First-principles data

At the r2SCAN+rVV10 level, CsLiHg2Br6 [P32] shows a density ρ of 5.24 g/cc, an energy relative to the most stable decomposition products of 17 meV per atom and a cohesive energy E_c of 2.36 eV per atom.

According to DFT (PBE), K2AgVS4 [Fddd] has a density ρ of 2.77 g/cc, an energy relative to the most stable decomposition products of -32 meV per atom and a cohesive energy E_c of 3.70 eV per atom.

According to DFT (r2SCAN), MnNiIr2 [P4/mmm] has a density ρ of 15.97 g/cc, an energy relative to the most stable decomposition products of 72 meV per atom, a cohesive energy E_c of 5.71 eV per atom and a total DOS at the Fermi energy of 1.11 per eV per atom.

According to r2SCAN+rVV10, CsCd4Sb3 [P4/mmm] has a density ρ of 6.20 g/cc, a cohesive energy E_c of 2.09 eV per atom and a total DOS at the Fermi energy of 0.071 per eV per atom.

At the DFT (r2SCAN) level, USi2B2 [I4/mmm] shows a density ρ of 8.13 g/cc, an energy relative to the most stable decomposition products of 483 meV per atom, a cohesive energy E_c of 5.36 eV per atom and a total DOS at the Fermi energy of 0.48 per eV per atom.

According to r2SCAN+rVV10, ScTaPt2Sn2 [I-42d] has a density ρ of 11.50 g/cc, an energy relative to the most stable decomposition products of -112 meV per atom and a cohesive energy E_c of 6.21 eV per atom.

At the DFT (PBE) level, Ba3MgBi2 [P4/mmm] shows a density ρ of 5.90 g/cc, an energy relative to the most stable decomposition products of 114 meV per atom, a cohesive energy E_c of 2.72 eV per atom and a total DOS at the Fermi energy of 0.40 per eV per atom.

According to r2SCAN+rVV10, AgCoS2 [R3m] has a density ρ of 5.93 g/cc, an energy relative to the most stable decomposition products of 36 meV per atom and a cohesive energy E_c of 3.95 eV per atom.

According to DFT (PBE), Hf2ZnB2 [P-6m2] has a density ρ of 10.56 g/cc, an energy relative to the most stable decomposition products of 75 meV per atom, a cohesive energy E_c of 5.89 eV per atom and a total DOS at the Fermi energy of 0.54 per eV per atom.

According to r2SCAN+D4, Si2Te3I2 [C2/m] has a density ρ of 4.20 g/cc and an energy relative to the most stable decomposition products of 44 meV per atom.

At the r2SCAN+U level, Ni2ScRuO6 [R3] shows a density ρ of 5.67 g/cc and an energy relative to the most stable decomposition products of 20 meV per atom.

According to r2SCAN+rVV10, Pb10Si6O21Cl2 [P6_3/m] has a density ρ of 7.17 g/cc, an energy relative to the most stable decomposition products of 12 meV per atom and a cohesive energy E_c of 5.30 eV per atom.